- amorphous SiO2 with 4.1×10¹⁴ OH/cm², reaction O-[C4H12NSi]* + Ta(NMe2)5 → O-Ta(NMe2)4* + [C4H12NSi]NMe2 (Ta(NMe2)5 = pentakis(dimethylamido)tantalum) at a full inhibitor layer of bis(dimethylamino)dimethylsilane (bound by SiMe2(NMe2)2 + H* → SiC4H12N* + C2H7N; 2.1 per nm²), less one molecule per cell,, surface cell area 1.45 nm²: r2SCAN+rVV10 (remark: not checked against measurements; from a constrained structure, not a true saddle; one patch of a glass that a learned potential made; the reference layer relaxed to a lower form; the slab has a lower form) ΔETS (vs. separated reactants) 0.92 eV, reaction barrier from the adsorbed state 1.77 eV
- bare W(110), reaction Mo(C6H6)2 → C12H11Mo* + H* (by C-H scission) at a full inhibitor layer of acetylacetone (enol) (bound by Hacac → C5H7O2* + ½ H2; 2.7 per nm²), less one molecule per cell,, 1.48 nm² cell: rev-vdW-DF2//r2SCAN+rVV10 (remark: not checked against measurements; a spectator ligand has slipped on or left its metal; a structure isn't fully relaxed; other bonds change too) ΔETS (vs. separated reactants) -1.15 eV, transition-state energy difference between the inhibited and uninhibited surfaces (inhibited − uninhibited, each at its best site) 2.04 eV, reaction energy to the adsorbed products, relative to the separated reactants -2.05 eV
- bare Ru(0001) surface, reaction [C6H17N2Si]* + Hf(NMe2)4 → NMe2* + [C6H17N2Si]Hf(NMe2)3* (Hf(NMe2)4 = tetrakis(dimethylamido)hafnium) at a full inhibitor layer of bis(dimethylamino)dimethylsilane (bound by SiMe2(NMe2)2 → SiC6H17N2* + ½ H2; 1.9 per nm²), surface cell area 1.57 nm²: rev-vdW-DF2//r2SCAN+rVV10 (remark: not checked against measurements; from a constrained structure, not a true saddle) ΔETS (vs. separated reactants) 2.07 eV, reaction barrier from the adsorbed state 2.65 eV
- bare TiN(100), reaction Ru(EtCp)2 → C14H17Ru* + H* (by C-H scission, on the surface's metal atoms; Ru(EtCp)2 = bis(ethylcyclopentadienyl)ruthenium) at a full inhibitor layer of butylamine (bound by BuNH2 → C4H10N* + ½ H2; 5.6 per nm²), 1.78 nm² cell: rev-vdW-DF2//r2SCAN+rVV10 (remark: not checked against measurements; a higher saddle may lie on the way; from a constrained structure, not a true saddle; other bonds change too) ΔETS (vs. separated reactants) 2.55 eV, transition-state energy difference between the inhibited and uninhibited surfaces (inhibited − uninhibited, each at its best site) 2.07 eV
- amorphous Si3N4 with 4.3×10¹⁴ cm⁻² NH2 and 4.3×10¹⁴ cm⁻² NH, reaction [C5H7O2]* + HfI4 → I* + [C5H7O2]HfI3 at a full inhibitor layer of acetylacetone (enol) (bound by Hacac + NH2* → C5H7O2* + NH3; 3.4 per nm²), surface cell area 1.16 nm²: optB88-vdW//r2SCAN+rVV10 (remark: not checked against measurements; a higher saddle may lie on the way; its edge-sharing tetrahedra may be unusually reactive; one patch of a glass that a learned potential made; the slab has a lower form) ΔETS (vs. separated reactants) 2.22 eV, reaction barrier from the adsorbed state 3.78 eV
- bare Cu(111) surface, reaction [C5HF6O2]* + HfCl4 → Cl* + [C5HF6O2]HfCl3* at a full inhibitor layer of hexafluoroacetylacetone (enol) (bound by Hhfac → C5HO2F6* + ½ H2; 2.7 per nm²), surface cell area 1.48 nm²: rev-vdW-DF2//r2SCAN+rVV10 (remark: not checked against measurements; a higher saddle may lie on the way; the top may be a constrained point on the way into the layer) ΔETS (vs. separated reactants) 0.35 eV
- amorphous HfO2 with 6.7×10¹⁴ OH/cm², reaction O-[C4H12NSi]* + HfCpCl3 → O-Hf(C5H5)Cl2* + [C4H12NSi]Cl (HfCpCl3 = trichloro(cyclopentadienyl)hafnium) at a full inhibitor layer of bis(dimethylamino)dimethylsilane (bound by SiMe2(NMe2)2 + H* → SiC4H12N* + C2H7N; 1.7 per nm²), less one molecule per cell,, surface cell area 1.19 nm²: rev-vdW-DF2//r2SCAN+rVV10 (remark: not checked against measurements; one patch of a glass that a learned potential made) ΔETS (vs. separated reactants) 1.15 eV, reaction barrier from the adsorbed state 2.13 eV, reaction energy to the adsorbed products, relative to the separated reactants -0.37 eV, E(separated products) − E(separated reactants) 0.29 eV
- amorphous Al2O3 with 7.2 OH per nm², reaction [C5H7O2]* + Mo(C6H6)2 → [C5H7O2]Mo(C6H6)* + C6H6 at a full inhibitor layer of acetylacetone (enol) (bound by Hacac + OH* → C5H7O2* + H2O; 3.6 per nm²), less one molecule per cell,, 1.11 nm² cell: HSE06-D3(BJ)//r2SCAN+rVV10 (remark: not checked against measurements; a lower path may exist; a structure isn't fully relaxed; an unconfirmed saddle; one patch of a glass that a learned potential made; the slab has a lower form) ΔETS (vs. separated reactants) 2.03 eV
- organosilicate glass (SiCOH) with CH3/Si = 2/3 (Si27C18O45H54 model), reaction Si-CH3 + HF → Si-F + CH4 of one molecule with one Si-CH3 bond, averaged over 3 representative bonds: r2SCAN on r2SCAN+rVV10 geometries (remark: barely checked against measurements; the glass is a bond-switching model; probably about 0.2 eV too low, to judge by coupled cluster on molecules) transition state energy ETS (referenced to the free gas and pristine glass) 1.52 eV, ETS − E(lowest state of the molecule beside the bond) 1.87 eV
- bare Mo(110) surface, reaction InCp → In* + C5H5* (InCp = (cyclopentadienyl)indium), surface cell area 1.12 nm²: r2SCAN+rVV10 (remark: this method missed its lab check on barriers; a higher saddle may lie on the way) ΔETS (vs. separated reactants) -2.59 eV